Computed values

crystal & system & theory & remark & molybdenum 3d5/2 electron binding energy below the Fermi level after calibration against a single experimental peak [eV] & binding energy offset of the molybdenum 3d5/2 photoemission peak from the substrate's own peak [eV] \\
\hline
0.5 ML O(3-fold hollow)/Mo(110)-(2×1) & surface Mo atom (bonded to O and 10 Mo, and to Br of the adsorbate; 1.0 Å below the adsorbate-free surface's top heavy atom; one of 3 alike) beside intact adsorbed HfBr4, 0.89 nm⁻² coverage & PBEsol ΔSCF on r2SCAN+rVV10 geometries & its lab check passed, but had no case like this; partly dissociated, with a bond stretched by over 18% & 228.02 & 0.13 \\